When the reaction O-MoOCl3* + H2O → O-MoOCl2(OH)* + HCl (co-reactant's ligand exchange; following O-H* + MoOCl4 → O-MoOCl3* + HCl; the grafted Mo is bonded to one O of the surface) on α-cristobalite SiO2(101) with 4.9 single Si-OH groups per nm² (slab model with a 1.63 nm² lateral cell) is calculated with r2SCAN+rVV10, the Mo-O distance at the transition state (a bond that the reaction forms) is 1.95 Å, the H-O distance at the transition state (a bond that the reaction forms) is 1.03 Å, the H-Cl distance at the transition state (a bond that the reaction forms) is 1.49 Å, the O-H distance at the transition state (a bond that the reaction breaks, shorter of two) is 1.28 Å, the O-H distance at the transition state (a bond that the reaction breaks, longer of two) is 1.47 Å and the Mo-Cl distance at the transition state (a bond that the reaction breaks) is 3.01 Å.
When SiH3Cl adsorbed on Si(111), with one H on each top Si atom (coverage 0.87 per nm², intact) is calculated with ωB97M-V//r2SCAN+rVV10 (remark: not checked against measurements), the adsorption energy (negative if bound) is -0.24 eV.
We ran RPBE//rev-vdW-DF2 on the reaction MoO2Br2(g) + 3 SiH4(g) → Mo(s) + SiBr2(g) + 2 SiH3OH(g) + 2 H2(g) (remark: this method missed its lab check, putting depositions too far uphill) and found that its electronic reaction energy is -0.26 eV, its reaction free energy with each gas at 1 bar (200 °C) is -0.87 eV, its reaction free energy with each gas at 1 bar (300 °C) is -1.03 eV and its reaction free energy with each gas at 1 bar (400 °C) is -1.19 eV.
We ran PBEsol on rescaled r2SCAN geometries on an unsupported (0001) film with a thickness of 2.99 nm, made of hexagonal Ru (space group P63/mmc, no. 194) (14-atomic-layer slab, ordered N adsorption on the top side at a coverage of 7.9 × 10¹⁴ atoms/cm², conduction along [11-20] at 300 K) (remark: not checked against measurements) and found that its ballistic conductance per width is 49.1 G₀/nm, its ballistic conductance per cross-sectional area is 1.28 ×10¹⁵ S/m², its ratio to the bulk's ballistic conductance per area is 0.871, its ratio to the bulk's conductivity (at the same constant relaxation time) is 0.654 and its ratio to the clean film's ballistic conductance (along the same crystal direction) is 0.847.